Calculated properties

| formula | space group | case | functional | remark | result |
|---|---|---|---|---|---|
| Ba$_2$PCl | R$\bar{3}$m, rhombohedral | ε$_{biax}$ = -1.5% in the (10$\bar{1}$0) plane | SevenNet-l3i5 (machine-learned potential) | - | energy relative to the unstrained cell 3.189 meV/atom; mean in-plane stress, positive in tension -0.967 GPa |
| Zn$_8$S$_2$Se$_3$Te$_3$ | Pm, monoclinic | ε$_{biax}$ = -1.5% in the (001) plane | CHGNet 0.3.0+D3(BJ) (machine-learned potential) | - | energy relative to the unstrained cell 2.299 meV/atom; mean in-plane stress, positive in tension -1.084 GPa |
| CdO | - | two-dimensional crystal, both in-plane lattice constants changed by +1.2% | DFT (LDA) | doubtful | energy relative to the unstrained cell 6.895 meV/atom; mean in-plane stress, positive in tension 1.893 N/m |
| HfTiOs$_2$As$_2$ | Amm2, orthorhombic | ε$_{biax}$ = +1% in the (100) plane | DFT (LDA) | - | energy relative to the unstrained cell 2.046 meV/atom; mean in-plane stress, positive in tension 1.182 GPa |
| NbZrSi2O8 | I-4m2 | +3% biaxial strain in the (110) plane, other dimensions held | PET-OMAD-S (machine-learned potential) | - | energy relative to the unstrained cell 29.37 meV/atom; mean in-plane stress, positive in tension 13.73 GPa |
| LiCuTi$_4$S$_8$ | F$\bar{4}$3m, cubic | uniaxial strain ∥ [111]: -2% | DFT (PBE) | - | energy relative to the unstrained cell 2.027 meV/atom; uniaxial stress, positive in tension -1.786 GPa |
| rhombohedral Al$_4$C$_3$ | - | ε$_{biax}$ = +3% in the (0001) plane | DFT (r2SCAN) | - | energy relative to the unstrained cell 26.64 meV/atom; mean in-plane stress, positive in tension 11.83 GPa |
| Sn3GeO8 | Pmmm | +0.75% shear strain between [001] and [010] | PET-OMat-S (machine-learned potential) | - | energy relative to the unstrained cell 0.055 meV/atom; shear stress 0.210 GPa |